Calculated properties

| crystal | symmetry | case | method | remark | result |
|---|---|---|---|---|---|
| La2Sn2O7 | Fd-3m | -1.5% uniaxial strain along [110] | r2SCAN | - | strain energy E$_s$ 2.403 meV/atom; uniaxial normal stress (compression negative) -3.490 GPa |
| Mg$_4$SiGe$_3$P$_2$As$_6$ | No. 1 | +1.5% uniaxial strain along [001] | PET-OMat-S (machine-learned potential) | - | strain energy E$_s$ 1.141 meV/atom; uniaxial normal stress (compression negative) 1.015 GPa |
| Pd$_4$Ag$_5$ | No. 12 | +1.5% biaxial strain in the (001) plane, other dimensions held | EAM (force field) | - | strain energy E$_s$ 6.155 meV/atom; average in-plane stress (tensile positive) 3.938 GPa |
| GaAl$_2$P$_3$ | No. 156 | +1.6% uniaxial strain along [0001], other dimensions held | PBEsol | - | strain energy E$_s$ 2.608 meV/atom; uniaxial normal stress (compression negative) 2.632 GPa |
| YAgSn | P63mc | +3.6% biaxial strain in the (0001) plane | SevenNet-0 (machine-learned potential) | - | strain energy E$_s$ 21.53 meV/atom; average in-plane stress (tensile positive) 3.663 GPa |
| InGa$_2$Al$_2$P$_5$ | No. 119 | -4.5% biaxial strain in the (001) plane, other dimensions held | PET-OMat-S (machine-learned potential) | - | strain energy E$_s$ 51.39 meV/atom; average in-plane stress (tensile positive) -9.185 GPa |
| Bi4SSeTe4 | R3m, #160 | -2% uniaxial strain along [11-20] | rev-vdW-DF2 | - | strain energy E$_s$ 2.184 meV/atom; uniaxial normal stress (compression negative) -1.095 GPa |
| CuGaSi$_2$O$_6$ | No. 146 | -1% biaxial strain in the (0001) plane | SevenNet-l3i5 (machine-learned potential) | - | strain energy E$_s$ 2.715 meV/atom; average in-plane stress (tensile positive) -4.828 GPa |
| Pd10InHgSe2 | I4/mmm | +2% biaxial strain in the (001) plane, other dimensions held | PET-MAD-S 1.6 (machine-learned potential) | - | strain energy E$_s$ 10.81 meV/atom; average in-plane stress (tensile positive) 5.008 GPa |
| MgTeMoO6 | P21212 | +3% biaxial strain in the (001) plane | r²SCAN+rVV10 | doubtful: two programs disagree under rev-vdW-DF2 | strain energy E$_s$ 14.97 meV/atom |
| CdAl2SnO6 | P-3m1 | +2% biaxial strain in the (0001) plane | rev-vdW-DF2 | - | strain energy E$_s$ 2.575 meV/atom; average in-plane stress (tensile positive) 1.011 GPa |
| ilmenite-type ZnTiO3 | R-3 | -1% uniaxial strain along [0001] | PET-OMat-S (machine-learned potential) | - | strain energy E$_s$ 0.590 meV/atom; uniaxial normal stress (compression negative) -1.814 GPa |
| C | No. 166 | +1% uniaxial strain along [0001], other dimensions held | GFN1-xTB (tight binding) | - | strain energy E$_s$ 0.076 meV/atom; uniaxial normal stress (compression negative) 0.254 GPa |
| GeSb$_4$Se$_7$ | No. 164 | +1.5% uniaxial strain along [1-100] | SCAN+rVV10 | - | strain energy E$_s$ 1.319 meV/atom; uniaxial normal stress (compression negative) 1.134 GPa |
| Zn$_5$S$_3$Se$_2$ | No. 160 | -0.75% uniaxial strain along [0001] | MACE-MPA-0+D3(BJ) (machine-learned potential) | - | strain energy E$_s$ 0.412 meV/atom; uniaxial normal stress (compression negative) -0.850 GPa |
| VTi$_2$Si$_2$C$_5$ | No. 156 | +3% biaxial strain in the (11-20) plane, other dimensions held | MACE-MPA-0 (machine-learned potential) | - | strain energy E$_s$ 20.24 meV/atom; average in-plane stress (tensile positive) 8.802 GPa |
| RhZn2Ga | P21/m | -1% biaxial strain in the (001) plane | PET-MAD-S 1.6 (machine-learned potential) | - | strain energy E$_s$ 1.999 meV/atom; average in-plane stress (tensile positive) -2.305 GPa |
| In$_7$P$_5$As$_2$ | No. 119 | +4.5% biaxial strain in the (100) plane | r2SCAN | - | strain energy E$_s$ 41.03 meV/atom; average in-plane stress (tensile positive) 5.252 GPa |
| hexagonal Gd$_2$O$_2$S | - | +2.25% biaxial strain in the (11-20) plane, other dimensions held | CHGNet 0.3.0 (machine-learned potential) | - | strain energy E$_s$ 12.01 meV/atom; average in-plane stress (tensile positive) 4.310 GPa |
| Zr4TiTaN6 | Amm2 | -1% biaxial strain in the (100) plane | PET-MAD-S 1.6 (machine-learned potential) | - | strain energy E$_s$ 3.843 meV/atom; average in-plane stress (tensile positive) -5.582 GPa |
| Ru$_3$Ni$_3$Ge$_2$Si$_2$ | No. 8 | +0.5% biaxial strain in the (010) plane | SevenNet-l3i5 (machine-learned potential) | - | strain energy E$_s$ 0.249 meV/atom; average in-plane stress (tensile positive) 0.556 GPa |
| Ca$_2$Au$_5$Al$_2$ | No. 123 | -1% biaxial strain in the (100) plane | PBEsol | - | strain energy E$_s$ 1.586 meV/atom; average in-plane stress (tensile positive) -1.305 GPa |
| MnIn$_2$SnO$_6$ | No. 146 | +1.5% biaxial strain in the (10-10) plane | PET-OMat-S (machine-learned potential) | - | strain energy E$_s$ 3.659 meV/atom; average in-plane stress (tensile positive) 3.022 GPa |
| MgHgGe$_2$P$_4$ | No. 82 | -2.4% uniaxial strain along [001] | SevenNet-0+D3(BJ) (machine-learned potential) | - | strain energy E$_s$ 1.239 meV/atom; uniaxial normal stress (compression negative) -0.738 GPa |